First-principles data

Al2Sn2Se3S in #42; revTPSS (remark: doubtful: it includes the strain energy of another functional's geometry); energy of mixing from AlSnS2 and AlSnSe2 in the I4/mcm structure: -1.367 meV/atom